Calculated properties

fluorine-functionalized amorphous HfO2 at a coverage of 6.7 F/nm², reaction HfCl4 → HfCl3* + Cl* at a full inhibitor layer of aniline (bound by aniline → aniline*; 3.3 per nm²), in-plane cell area 1.19 nm², pressure of the gas 10 Pa / transition-state theory on r2SCAN+rVV10 (remark: not checked against measurements; a surface atom is drawn up, over an unknown barrier; from a constrained structure, not a true saddle; one patch of a glass that a learned potential made; the product can fall back, so it assumes a further step that takes 1 s; the slab has a lower form; the true top may be higher; with estimated vibrations) / log10 of net reaction events per site per second at 150 °C, disregarding competing reactions -7.0 / log10 of net reaction events per site per second at 250 °C, disregarding competing reactions -8.3 / log10 of net reaction events per site per second at 350 °C, disregarding competing reactions -9.2
clean (0001) facet of Ru, reaction RuO4 → RuO3* + O* at a full inhibitor layer of butyltrihydroxysilane (bound by Si(nBu)(OH)3 → SiC4H11O3* + ½ H2; 5.1 per nm²), less one molecule per cell,, 1.57 nm² surface unit cell / r2SCAN+rVV10 (remark: not checked against measurements; from a constrained structure, not a true saddle; the reference layer relaxed to a lower form; the top may be a constrained point on the way into the layer) / ΔE‡ relative to the separated reactants -0.59 eV / shift of the transition-state energy by the inhibitor, inhibited less uninhibited surface, each at its best site 4.67 eV
OH-terminated amorphous SiO2 (4.1 OH nm⁻²), reaction O-[C3H9Si]* + Mo(MeCp)(CO)2(NO) → O-Mo(CO)2(NO)* + [C3H9Si]MeCp (Mo(MeCp)(CO)2(NO) = dicarbonyl(methylcyclopentadienyl)(nitrosyl)molybdenum) at a full inhibitor layer of (dimethylamino)trimethylsilane (bound by SiMe3(NMe2) + H* → SiC3H9* + C2H7N; 2.8 per nm²), less one molecule per cell,, in-plane cell area 1.45 nm², pressure of the gas 10 Pa / transition-state theory on rev-vdW-DF2//r2SCAN+rVV10 (remark: not checked against measurements; a higher saddle may lie on the way; an unconfirmed saddle; one patch of a glass that a learned potential made; the slab has a lower form; with estimated vibrations) / log10 of net reaction events per site per second at 150 °C, disregarding competing reactions -38.9 / log10 of net reaction events per site per second at 250 °C, disregarding competing reactions -31.7 / log10 of net reaction events per site per second at 350 °C, disregarding competing reactions -26.8
OH-terminated amorphous Al2O3 (7.2 OH nm⁻²), reaction [C6H6N]* + GaCl3 → Cl* + [C6H6N]GaCl2 at a full inhibitor layer of aniline (bound by aniline + OH* → C6H6N* + H2O; 4.5 per nm²), less one molecule per cell,, 1.11 nm² surface unit cell / r2SCAN+rVV10 (remark: not checked against measurements; one patch of a glass that a learned potential made; the slab has a lower form) / reaction energy between isolated reactants and isolated products 0.28 eV
bare Cu(111), reaction HfCp(NMe2)3 → Hf(C5H5)(NMe2)2* + NMe2* (HfCp(NMe2)3 = (cyclopentadienyl)tris(dimethylamido)hafnium) at a full inhibitor layer of octylphosphonic acid (bound by OctPO3H2 → PC8H18O3* + ½ H2; 5.4 per nm²), 1.48 nm² cell / rev-vdW-DF2//r2SCAN+rVV10 (remark: not checked against measurements; a structure isn't fully relaxed; a surface atom is drawn up, over an unknown barrier; from a constrained structure, not a true saddle; its electronic state is in doubt) / ΔE‡ relative to the separated reactants 3.47 eV / transition-state energy relative to the adsorbed state 3.97 eV / shift of the transition-state energy by the inhibitor, inhibited less uninhibited surface, each at its best site 3.66 eV
clean TiN(100), reaction Mo(cht)(CO)3 → Mo(cht)(CO)2* + CO* (Mo(cht)(CO)3 = tricarbonyl(cycloheptatriene)molybdenum) at a full inhibitor layer of acetylacetone (enol) (bound by Hacac → C5H7O2* + ½ H2; 3.4 per nm²), 1.78 nm² surface unit cell / rev-vdW-DF2//r2SCAN+rVV10 (remark: not checked against measurements; from a constrained structure, not a true saddle; its electronic state is in doubt) / transition-state energy relative to the adsorbed state 4.59 eV
amorphous Si3N4 surface with 4.3 NH2 nm⁻² and 4.3 NH nm⁻², bis(ethylcyclopentadienyl)ruthenium adsorbed on a full inhibitor layer of octylphosphonic acid (bound by OctPO3H2 + NH2* → PC8H18O3* + NH3; 4.3 per nm²), less one molecule per cell,, 1.16 nm² surface unit cell / transition-state theory on ωB97M-V//r2SCAN+rVV10 (remark: not checked against measurements; one patch of a glass that a learned potential made; the reference layer relaxed to a lower form; the slab has a lower form; with estimated vibrations) / log10 of the molecular desorption rate constant in s⁻¹ at 150 °C 10.8 / log10 of the molecular desorption rate constant in s⁻¹ at 250 °C 12.3
θ-TaN(0001) bearing a full NH overlayer in the N sites of the following layer, reaction N-H* + MoO2Cl2 → N-MoO2Cl* + HCl, 0.89 nm² surface unit cell / rev-vdW-DF2//r2SCAN+rVV10 (remark: r2SCAN+rVV10 missed its lab check on barriers; its electronic state is in doubt) / ΔE‡ relative to the separated reactants 0.28 eV
clean (110) facet of W, dicarbonyl(methylcyclopentadienyl)(nitrosyl)molybdenum adsorbed on a full inhibitor layer of aniline (bound by aniline → C6H6N* + ½ H2; 2.7 per nm²), 1.48 nm² surface unit cell / transition-state theory on rev-vdW-DF2//r2SCAN+rVV10 (remark: not checked against measurements; with estimated vibrations) / Arrhenius activation energy of molecular desorption at 250 °C 0.64 eV / log10 of the molecular desorption rate constant in s⁻¹ at 150 °C 10.2 / log10 of the molecular desorption rate constant in s⁻¹ at 250 °C 11.7 / log10 of the molecular desorption rate constant in s⁻¹ at 350 °C 12.7
H-capped silicon (100)-(2×1) surface, one H on each atom of the dimers, reaction C4H10O3P* + H2O → BuPO3H2 + OH* at a full inhibitor layer of butylphosphonic acid (bound by BuPO3H2 + H* → PC4H10O3* + H2; 5.1 per nm²), in-plane cell area 1.18 nm², pressure of the gas 10 Pa / transition-state theory on HSE06-D3(BJ)//r2SCAN+rVV10 (remark: r2SCAN+rVV10 missed its lab check on layers' densities and losses) / log10 of net reaction events per site per second at 150 °C, disregarding competing reactions -8.9 / log10 of net reaction events per site per second at 250 °C, disregarding competing reactions -7.2 / log10 of net reaction events per site per second at 350 °C, disregarding competing reactions -6.0 / log10 of net reaction events per site per second at 450 °C, disregarding competing reactions -5.1
wurtzite CoO(0001) with 5.7 bridging OH per nm² (a model of native cobalt oxide), reaction HfCl4 → HfCl3* + Cl* at a full inhibitor layer of (dimethylamino)trimethylsilane (bound by SiMe3(NMe2) + H* → SiC3H9* + C2H7N; 2.8 per nm²), 1.40 nm² surface unit cell / rev-vdW-DF2//r2SCAN+rVV10 (remark: not checked against measurements; a product has no bond to the surface, and might desorb; a surface atom is drawn up, over an unknown barrier; this method nearly closes the oxide's gap) / E(adsorbed products) − E(separated reactants) -0.23 eV
native oxide of tungsten, modeled as amorphous WO3 with 4.1 OH per nm², MoO2Cl2 adsorbed on a full inhibitor layer of 3-hexyne (bound by hexyne + H* → C6H11*; 2.7 per nm²), less one molecule per cell,, 1.46 nm² surface unit cell / r2SCAN+rVV10 (remark: one patch of a glass that a learned potential made) / shortest oxygen–tungsten distance, from the molecule to the surface 3.22 Å / h(Mo) of the precursor above the uppermost heavy atom of the unperturbed layer -2.2 Å / q_Bader of the adsorbed molecule -0.01 e